Calculations on Ba3Mg4Ge4 [Immm] with r2SCAN yield a DOS at the Fermi level of 0.070 per eV per atom.

With r2SCAN, we obtain for tetragonal Ti2RhIn [No. 123] a reflectivity for light of wavelength 450 nm of 53 %, a reflectivity for light of wavelength 550 nm of 52 %, a reflectivity for light of wavelength 633 nm of 55 % and a reflectivity for light of wavelength 650 nm of 56 %.

With r²SCAN+rVV10, we obtain for tetragonal In2SnBi [No. 123] a Re(ε) at 633 nm of -26 and an imaginary part of the dielectric function at 633 nm of 28.

Calculations on monoclinic Pd2Al5 [No. 15] with r2SCAN yield a CIELAB lightness L* of 81, a CIELAB a* of 1, a CIE 1976 b* coordinate of -2 and a chroma (C*ab) of 2.

With r²SCAN+rVV10, we obtain for monoclinic C6H16Cl2GeN8 [No. 15] an average volume per atom of 9.6 A^3/atom.

Calculations on trigonal YbBPO5 [No. 154] with r2SCAN yield a calculated smallest direct gap of 0.79 eV and a calculated band gap including spin-orbit coupling of 0.23 eV.

With r2SCAN, we obtain for Ba6Mg5In [Immm] an interband contribution to ε2 at 0.5 eV of 57, an interband contribution to ε2 at 0.75 eV of 33, an interband contribution to ε2 at 1 eV of 19, an interband contribution to ε2 at 1.25 eV of 12, an interband contribution to ε2 at 1.5 eV of 12 and an interband contribution to ε2 at 2 eV of 14.

Calculations on tetragonal K2NiO2 [No. 139] with r²SCAN+U yield a linear pressure coefficient of Eg of -38.0 meV/GPa, a calculated bandgap volume deformation potential αV of 1.25 eV, a calculated direct band gap deformation potential ∂Eg,dir/∂ln V of 0.86 eV, a d(log moment)/d(log volume) of 0.05 and a bulk modulus (K) of 32.9 GPa.